DFT results

clean Ta(110), surface Ta atom (bonded to 10 Ta, and to Cl of the adsorbate; level with the adsorbate-free surface's top heavy atom; one of 5 alike) beside the adsorbed product of the step SiH2Cl* → SiH2* + Cl* (earlier: SiH2Cl2 dissociates at its bond to Cl), adsorption density 0.81 nm⁻² by PBEsol ΔSCF on r²SCAN+rVV10 geometries (remark: its lab check passed, but had no case like this; the product may have lower forms) → Ta 4f7/2 binding energy (referenced to the Fermi level, calibrated to one measured line) 22.07 eV, ΔEB(Ta 4f7/2) relative to the substrate line 0.50 eV